Calculated properties

compound, case, functional, remark, result
subsurface interstitial Cl under the Si-terminated C49-TiSi2(021) surface, "axes a < c < b, 1.2 Cl atoms/nm², most stable site 2.37 to 4.73 Å deep", rev-vdW-DF2, "the real surface would probably be partly covered by its own adatoms; metastable, as a structure with a displaced host atom lies over 1 eV lower", height of Cl above the clean surface's top atoms -5.26 Å; distance from Cl to the nearest Si 2.13 Å; distance from Cl to the nearest Ti 2.26 Å; Bader charge of Cl -1.03 e
the transition state for diffusion of Cl into the Al/Rh-terminated RhAl(110) surface, "1.3 Cl atoms/nm², between its most stable site on the surface and that 2.15 to 4.3 Å deep", rev-vdW-DF2, the saddle leads to a state with a displaced host atom, height of Cl above the clean surface's top atoms -2.80 Å; Bader charge of Cl -0.96 e